Computed values

bare (111)-oriented iridium surface, B atom (bonded to 3 C, and to 3 Ir of the surface) of intact adsorbed BMe3, θ = 0.98 nm⁻² by PBEsol ΔSCF on r2SCAN+rVV10 geometries (remark: its lab check passed, but had no case like this; at best metastable, as a reacted form is lower) => EB(B 1s) (EF = 0, calibrated to one experimental line) 189.32 eV
bare Ta(110), B atom (in BCl; bonded to Cl, and to 4 Ta of the surface) of reacted BCl3 (split into BCl (on Ta) and 2 × Cl (on Ta)), coverage 0.81 per nm² by r2SCAN ΔSCF on r2SCAN+rVV10 geometries (remark: its lab check passed, but had no case like this; other products may be lower) => EB(B 1s) (EF = 0, calibrated to one experimental line) 188.00 eV
bare (10-10) face of GaN, B atom (bonded to 3 F, and to N of the surface) of intact adsorbed BF3, θ = 1.01 nm⁻² by PBEsol ΔSCF on r2SCAN+rVV10 geometries (remark: its lab check passed, but had no case like this; partly dissociated, with a bond stretched by over 18%) => BE(B 1s) relative to E_vac of the surface prior to adsorption (single-line experimental calibration) 198.25 eV